{"formula": "tetragonal HfTaRh6", "sg": "P4/mmm, #123", "xc": "DFT-r2SCAN", "density of states within about 0.2 eV of the Fermi level [states/eV per atom]": 0.593}
{"formula": "CoAuCu", "sg": "P3m1", "xc": "DFT (LDA)", "density of states within about 0.2 eV of the Fermi level [states/eV per atom]": 1.055, "mean Fermi velocity [10⁵ m/s]": 3.131, "spin polarisation near the Fermi level [%]": -68.89, "largest spin moment on one atom [μB]": 1.626}
{"formula": "tetragonal ScRhNi2", "sg": "P4/mmm, #123", "xc": "DFT-PBEsol", "density of states within about 0.2 eV of the Fermi level [states/eV per atom]": 1.105, "mean Fermi velocity [10⁵ m/s]": 2.677, "spin polarisation near the Fermi level [%]": -16.30, "shear modulus (Hill average) [GPa]": 80.05, "Young's modulus (Hill average) [GPa]": 209.0, "elastic constant C11 [GPa]": 251.3}
{"formula": "CrB-type YGe", "case": "uniaxially strained by -3.6% along [100]", "xc": "r2SCAN+SOC", "density of states within about 0.2 eV of the Fermi level [states/eV per atom]": 0.510, "mean Fermi velocity [10⁵ m/s]": 4.534, "uniaxial stress, positive in tension [GPa]": -4.543}
{"formula": "tetragonal Ti2Ag", "sg": "I4/mmm, #139", "case": "uniaxially strained by -0.5% along [001]", "xc": "DFT-PBEsol", "density of states within about 0.2 eV of the Fermi level [states/eV per atom]": 0.708, "mean Fermi velocity [10⁵ m/s]": 3.260, "energy relative to the unstrained cell [meV/atom]": -0.055, "uniaxial stress, positive in tension [GPa]": -0.195}
{"formula": "cubic YZr3N4", "sg": "Pm-3m, #221", "xc": "DFT (LDA)", "density of states within about 0.2 eV of the Fermi level [states/eV per atom]": 0.282}
{"formula": "tetragonal Sr4ZnAu", "sg": "P4/mmm, #123", "xc": "r2SCAN+rVV10", "density of states within about 0.2 eV of the Fermi level [states/eV per atom]": 1.331}
{"formula": "orthorhombic ordered Sn0.2Ge0.8", "sg": "Imma, #74", "case": "ε_biax = +1.2% in the (100) plane", "xc": "DFT-PBEsol", "density of states within about 0.2 eV of the Fermi level [states/eV per atom]": 0.078, "energy relative to the unstrained cell [meV/atom]": 2.701, "mean in-plane stress, positive in tension [GPa]": 1.406}
{"formula": "fluorite-type PtSn2", "case": "ε_biax = -2.4% in the (110) plane", "xc": "optB88-vdW", "density of states within about 0.2 eV of the Fermi level [states/eV per atom]": 0.384, "mean Fermi velocity [10⁵ m/s]": 8.460, "energy relative to the unstrained cell [meV/atom]": 10.01, "mean in-plane stress, positive in tension [GPa]": -2.596}
{"formula": "tetragonal MgPtPd2", "sg": "P4/mmm, #123", "xc": "DFT (LDA)", "density of states within about 0.2 eV of the Fermi level [states/eV per atom]": 0.944}
{"formula": "In4GaPSb4", "sg": "R3m", "xc": "revTPSS", "density of states within about 0.2 eV of the Fermi level [states/eV per atom]": 0.046}
{"formula": "tetragonal Ta4RhAu3", "sg": "I4/mmm, #139", "xc": "PBEsol+SOC", "density of states within about 0.2 eV of the Fermi level [states/eV per atom]": 0.608}